1. orthorhombic W3MnB2C (Cmcm): DFT-PBE lattice constant a 3.134 Å, b lattice parameter 8.692 Å, c 10.71 Å
2. tetragonal Bi2RuFeO6 (P4/mmm): DFT-PBEsol formation energy from the elements -0.99 eV/atom
3. tetragonal GaAl2Sb3 (I-4m2): DFT (LDA) theoretical min. direct gap 0.594 eV
4. Cd2SeTe (P3m1), +3% biaxial strain in the (0001) plane, other dimensions held: PET-MAD-S 1.6 (machine-learned potential) (remark: without LO-TO splitting) top zone-centre optical mode 157 cm⁻¹
5. monoclinic Sn2Pb3Si3 (Pm), ε_biax = -2.4% in the (001) plane: DFT-PBE DOS within ~0.2 eV of EF 0.422 states/eV per atom, direction-averaged in-plane stress σip (positive for tension) -1.241 GPa
6. cubic Hf3N4 (trihafnium tetranitride) (I-43d): DFT-PBEsol static dielectric constant 14.3 [lab value: Hf3N4 (amorphous): static permittivity 30 (film, grown by atomic layer deposition)]
7. SnSO4 (Pnma): MACE-MPA-0 (machine-learned potential) formation energy from the elements -1.55 eV/atom [lab value: formation enthalpy -887 kJ/mol]
8. orthorhombic PdB3P3 (Amm2): GFN1-xTB (tight binding) mean atomic volume 16.4 Å^3/atom